First-principles data

## HZO [Cmmm], Pᵢ, with the pure elements as reservoirs
HSE06 results
remark: a lower state may be missing; an unsure finite-size correction; not checked against measurements
formation energy (EF = Eg/2): 0.99 eV

## pristine W(110), surface W atom (bonded to 10 W, and to C of the adsorbate; level with the adsorbate-free surface's top heavy atom) beside the adsorbed product of the step NMe2* → NMe* + CH3* (earlier: NMe2 is adsorbed alone), coverage 0.88 per nm²
RPBE ΔSCF on r2SCAN+rVV10 geometries results
remark: its lab check passed, but had no case like this; the product may have lower forms
W 4f7/2 binding energy (referenced to the Fermi level, calibrated to one measured line): 31.21 eV
XPS chemical shift of W 4f7/2 from the substrate component: -0.18 eV

## aqueous [Cr(NO₃)₂(H₂O)₄]⁺ ion, octahedral, quartet, ligand bound by 2 O; ligand, in any protonation state: nitrate
B3LYP-D4/C-PCM with 12 explicit outer waters results
average distance between Cr and the ligand's coordinating O: 2.017 Å
mean bond length ⟨Cr–Ow⟩: 1.988 Å
number of solute–outer water hydrogen bonds with the solute as donor: 6
number of solute–outer water hydrogen bonds with the solute as acceptor: 4

## unsupported orthorhombic SnO₂(100) film (α-PbO₂ type, Pbcn, 3 cation layers), indexed on a 4.7 × 5.7 × 5.2 Å cell, bare
one-shot HSE06 on r2SCAN+rVV10 orbitals and geometries results
remark: not checked against measurements; the k-mesh can miss a band edge
average bulk-based EA of the two surfaces: 6.63 eV

## amorphous oxide of Ga and Zn in the atomic ratio 5:1, O atom (bonded to 3 Ga and 1 Zn; to 3 Ga without the defect; 3.78 Å from the defect) at interstitial H (charge -1; as a hydroxyl; nearest metals Ga at 2.4 Å, Ga at 2.6 Å, Ga at 2.7 Å, Zn at 3.0 Å and Ga at 3.2 Å)
r2SCAN results
remark: such values missed their lab check; a learned potential made the glass; metals trap two of the electrons
nuclear quadrupole coupling constant C_Q of ¹⁷O: 4.66 MHz
quadrupole asymmetry parameter η: 0.30

## solid Fe(C9H12Br)2 (C9H12Br has SMILES CC(C)(C)[c-]1ccc(Br)c1), molecular crystal, space group P21/c, 4 formula units per primitive cell
r2SCAN+rVV10//rev-vdW-DF2 results
remark: the same calculation in rev-vdW-DF2 missed its lab check on differences between like compounds
vibrationless sublimation energy Δ_subE at 0 K: 125.0 kJ mol⁻¹
latent heat of sublimation at 298 K, estimated by subtracting 2RT from the static energy: 120.0 kJ mol⁻¹

## reaction Rh(MeCp)(chd)* → Rh(MeCp)* + chd* on Rh(111) precovered with 7.6 O per nm², 1.57 nm² cell, chd: 1,3-cyclohexadiene
harmonic transition-state theory on optB88-vdW//rev-vdW-DF2 results
remark: the same calculation in rev-vdW-DF2 missed its lab check on clean surfaces' barriers; includes a transfer of charge that depends on the cell, and is probably overstated; the layer has a lower arrangement that the search missed; the search may have missed a lower arrangement of the layer; DFT didn't follow the whole path; may be too fast, as any rise to the separated fragments isn't counted
log10(kf/s⁻¹) at 200 °C: 4.6
log10(kf/s⁻¹) at 300 °C: 5.8
log10(kf/s⁻¹) at 400 °C: 6.7

## Ru(acac)3 adsorbed on Si0.5Ge0.5(100)-(2×1), with one H on each dimer atom, coverage 0.41 per nm², intact
r2SCAN+rVV10 results
remark: one random arrangement of the alloy
shortest nonbonded O···H distance between adsorbate O and surface H: 2.49 Å
largest change in Ru-O bond length on adsorption: 0.029 Å
maximum change in C–C bond length upon adsorption: -0.015 Å
largest change in C-O bond length on adsorption: -0.014 Å